First-principles data

Compound  Symmetry  Case  Theory  Remark  Result
monoclinic Ge2SiN4  Pm  -  DFT-PBEsol  doubtful  hole effective mass (harmonic mean over directions) 6.000 m0
rhombohedral SrFe2HfO6  R3  +3% biaxial strain in the (0001) plane, other dimensions held  DFT-PBE  -  hole effective mass (harmonic mean over directions) 2.477 m0; highest spin moment of any atom 3.770 Bohr magnetons; strain energy per atom 20.52 meV per atom; half-trace of the in-plane stress tensor (compression negative) 8.676 GPa